## arsenic triselenide (space group C2/m), 2D form, 2 ML
DFT (LDA) results
ionization energy: 5.38 eV

## TiAu₂ intermetallic, (001) thin film, ≈13-Å-thick layer
DFT (r2SCAN) results
remark: doubtful
spin polarization P close to the Fermi level: 23.39 %

## BAlAsSb (space group P3m1)
DFT (LDA) results
remark: doubtful: it includes the strain energy of another functional's geometry
formation energy per atom: 0.36 eV atom⁻¹

## thortveitite-type indium germanate, Si dopant on an In site (SiIn), on 1 of 6 sublattice sites
DFT-PBE results
⟨dNN⟩ (dopant site, 6-fold coordination): 1.837 Å
ΔV/V (per-atom volumes): -4.067 %

## (110)-oriented hafnium titanate surface (space group I4₁md), t_film = 7.1 Å
DFT-PBEsol results
conduction band minimum below the vacuum level: 5.08 eV

## tantalum palladium sulfide Ta₂PdS₆ (space group C2/m), 2D form, 1-layer
WC results
remark: doubtful: it includes the strain energy of another functional's geometry
formation energy per atom: -0.93 eV atom⁻¹

## cesium vanadium fluoride CsVF₄ (space group P6̄2m)
HSE03 results
magnetization M: 0.33 μ_B/atom

## ruthenium nickel germanide RuNiGe₂ (space group P2₁), (100) slab, t_film = 4.8 Å
DFT-PBE results
average nearest-neighbor distance ⟨dNN⟩: 2.429 Å
film thickness (nucleus to nucleus): 3.244 Å
shortest nearest-neighbor distance: 2.411 Å

## (110)-oriented zinc-blende gallium phosphide surface, t_film = 11.5 Å
MS2 results
computed direct gap Eg,dir: 2.039 eV
lab value: bulk GaP (zincblende, F-43m): smallest direct gap = 2.78 eV (300 K, at zone centre)

## cubic BaZrO3 (space group Pm-3m), neutral Ba vacancy, 40-atom cell, from the pure elements
DFT-PBEsol results
formation energy: 8.69 eV

## tungsten molybdenum nitride WMo₃N₂ (space group Imm2), (100) slab, t_film = 4.2 Å
r²SCAN+rVV10 results
remark: doubtful: it includes the strain energy of another functional's geometry
γ_surf: 2.44 J/m2

## Ni₂GeSi (space group P2₁)
MACE-MPA-0 (machine-learned potential) results
G_Hill: 44.58 GPa
E_Hill: 122.2 GPa